DFT results

According to HSE06, La on Zr's site next to Y on Zr's site in HfZrO4 (space group Pc) (polar orthorhombic phase, Hf and Zr in alternate (001) planes, charge -1, spin 1/2, about C1 symmetry, nucleus: O with 1 Zr at 2.12 Å, 2 Hf at 2.13 to 2.24 Å and 1 La at 2.44 Å, 4.64 Å from the atom with the most spin) (remark: this charge is never the stable one) has a ¹⁷O HFC principal value Aii (lowest in magnitude) of -0.91 MHz, a ¹⁷O principal hyperfine coupling constant (middle by magnitude) of -0.92 MHz, a ¹⁷O principal hyperfine coupling constant (largest in magnitude) of -9.62 MHz and a core contribution to the ¹⁷O Fermi contact term of 2.41 MHz.
According to HSE06-D3(BJ)//r2SCAN+rVV10, the reaction Zn* + F* + Hacac(g) → Zn(acac)* + HF(g) at a top Zn atom (originally bonded to 5 F) on ZnF2(101) slab (cell area 1.32 nm²) (remark: not checked against measurements) has a reaction energy ΔE for taking up the ligand of -0.48 eV.